First-principles data

| Compound | Symmetry | Case | Functional | Remark | Acceptor level (-/0) above Ev [eV] | Acceptor level (-/0) below Ec [eV] |
|---|---|---|---|---|---|---|
| WZnN₂ | P6₃/mmc | Li at the Zn position | r2SCAN with HSE06 band edges | Its formation energy is below zero at every Fermi level, so either the crystal takes up this defect in bulk, or a competing phase that would limit it isn't listed | 0.01 | 0.95 |